First-principles data

Formula	Symmetry	Case	Method	Remark	Result
AgInS0.2Te1.8	I-42d	random-alloy phase	HSE06	-	calculated energy band gap 0.98 eV
zinc tantalum nitride Zn2TaN3	Cmc21	tantalum interstitial (Ta_i)	r²SCAN with HSE06 band edges	further charges may be stable	double donor level (+2/+1) above Ev 2.51 eV; double donor level (+2/+1) below Ec 0.98 eV
L12 Mn3Ir	Pm-3m	dilute Al solute	r²SCAN	it replaces Mn	enthalpy of solution at saturation 0.04 eV; change in volume on solute incorporation -0.3 Å³ per solute atom
Al7BN8	Cm	substitutional carbon on the nitrogen site (C_N), 2a site at (0.42, 0, 0.67)	r²SCAN with HSE06 band edges	further charges may be stable	PL band width W(300 K) for electron capture by the 0 state 0.62 eV
iron rhodium germanide FeRh4Ge2	R-3m	(01-12)-oriented surface, terminated by half a layer of Fe over 2 Rh	r²SCAN	-	mean in-plane tensile surface stress 1.3 N/m
calcium magnesium arsenide CaMg2As2	P-3m1	(10-12)-oriented surface, terminated by As over Mg, from the bulk band edges	r²SCAN	-	conduction band minimum below the vacuum level 2.88 eV
hafnium niobium carbide HfNbC2	R-3m	(10-11)-oriented surface, terminated by half a layer of Hf over C	r²SCAN	-	mean in-plane tensile surface stress 0.6 N/m
monoclinic ZrO2	-	defect pair of substitutional calcium on the zirconium site and substitutional lanthanum on the zirconium site (Ca_Zr–La_Zr)	r²SCAN	the host may rearrange around Ca_Zr–La_Zr(0); the host may rearrange around Ca_Zr(0)	binding energy Eb ((Ca_Zr–La_Zr)⁰ from Ca_Zr⁰ + La_Zr⁰, energy released on pairing) 0.74 eV
Y3GaS6	Cmc21	(111) surface, ending in Y over S, from the bulk band edges	HSE06	-	conduction band minimum below the vacuum level 3.22 eV
Zn4TeSe3	R3m	Zn migration by the vacancy mechanism, charge: 2, path: the easiest	r²SCAN+rVV10 on a learned potential's paths	-	diffusion barrier 1.25 eV
B2 IrAl	Pm-3m	(111) surface, ending in Ir over Al and, on the other side, ending in Al over Ir	r²SCAN	-	average surface energy 2.52 J/m2; average tensile surface stress (τ11 + τ22)/2 3.0 N/m
CaZn2Sb2	P-3m1	O on Sb's site	HSE06	further charges may be stable	acceptor level (0/-1) above Ev 0.00 eV; acceptor level (0/-1) below Ec 0.50 eV